{"formula": "gaseous MnCp(CO)(CNMe)", "case": "name: carbonyl(cyclopentadienyl)(methyl isocyanide)manganese", "xc": "B2GP-PLYP-D3(BJ)//ωB97X-D3(BJ)", "remark": "not checked against measurements; a ground state's spin is unsure; spin-contaminated", "vertical IP [eV]": 5.72, "adiabatic ionisation energy [eV]": 5.48, "vertical EA [eV]": 0.17, "adiabatic electron affinity [eV]": 0.90}